DFT results

Ac$_3$Mg$_2$Au$_3$In (Amm2) by r2SCAN => formation energy -0.75 eV atom⁻¹
PbSnTe$_2$ (R-3m) by r²SCAN+rVV10 => formation energy -0.38 eV atom⁻¹
BaMg2In2 (I4/mmm) by r²SCAN+rVV10 => formation energy -0.42 eV atom⁻¹
FeRh$_4$Si$_2$ (R-3m) by r2SCAN => formation energy -0.68 eV atom⁻¹
Rh3Pb2S2 (R-3m) by r2SCAN => formation energy -0.47 eV atom⁻¹
ZrTe (zirconium monotelluride) (P4/nmm) by r²SCAN+D4 => formation energy -1.01 eV atom⁻¹
Li$_3$NbS$_4$ (P-43m) by r2SCAN => formation energy -1.31 eV atom⁻¹
K$_4$Na$_2$Si$_6$O$_{15}$ (C2/c) by r2SCAN => formation energy -2.74 eV atom⁻¹
Bi$_3$In$_5$S$_{12}$ (P-1) by HSE06 => formation energy -0.54 eV atom⁻¹
Cu (Fm-3m) by r2SCAN => formation energy 0.00 eV atom⁻¹
InSbTe$_3$ (P2$_1$/m) by r²SCAN+rVV10 => formation energy -0.26 eV atom⁻¹
Cd$_{32}$AlSe$_8$S$_{24}$ (Cm), no spin by r²SCAN+rVV10 => formation energy -0.72 eV atom⁻¹
Co$_3$Al$_2$B$_2$ (Cmmm) by r2SCAN => formation energy -0.34 eV atom⁻¹
Li$_3$La$_4$Bi$_8$ (P-4m2) by r²SCAN+rVV10 => formation energy -0.86 eV atom⁻¹
Rh$_5$Ge$_3$ (Pbam) by r2SCAN => formation energy -0.47 eV atom⁻¹
MgZnSi$_2$P$_4$ (I-4) by r²SCAN+rVV10 => formation energy -0.44 eV atom⁻¹
Zr$_8$O$_2$N$_3$ (C2/m) by r2SCAN => formation energy -1.74 eV atom⁻¹
CuSiO$_3$ (copper metasilicate) (Pmma) by r2SCAN => formation energy -2.06 eV atom⁻¹
Ti$_3$Ni$_2$Zn$_3$ (P-62m) by r2SCAN => formation energy -0.31 eV atom⁻¹
CaRh$_4$Ge$_6$ (I-42m) by r2SCAN => formation energy -0.57 eV atom⁻¹
Cu$_{23}$Ag$_{17}$ (P1) by revTPSS => formation energy 0.10 eV atom⁻¹
Ti$_4$GaB$_2$ (Cmcm) by r2SCAN => formation energy -0.45 eV atom⁻¹
Ti$_5$VCo$_4$ (P4/mmm) by r2SCAN => formation energy -0.31 eV atom⁻¹
Cu$_2$GeSe$_2$S (Cc) by r²SCAN+rVV10 => formation energy -0.31 eV atom⁻¹
La$_3$Fe$_5$O$_{12}$ (Ia-3d) by r2SCAN => formation energy -2.51 eV atom⁻¹
SrZn2As2 (P-3m1) by r2SCAN => formation energy -0.82 eV atom⁻¹
Tl$_2$Cd$_5$Se$_8$ (I-4m2) by r²SCAN+rVV10 => formation energy -0.55 eV atom⁻¹
BaSiN$_2$ (Cmce) by r2SCAN => formation energy -1.37 eV atom⁻¹
KBaNi4P4 (Cmmm) by r2SCAN => formation energy -0.74 eV atom⁻¹
Mn$_4$FeGe$_3$ (P-31m) by r2SCAN => formation energy -0.18 eV atom⁻¹
ordered Bi$_2$Te$_{1.5}$Se$_{1.5}$ (R3m) by vdW-DF-cx => formation energy -0.31 eV atom⁻¹
HgGeTe (P3m1) by r²SCAN+rVV10 => formation energy 0.02 eV atom⁻¹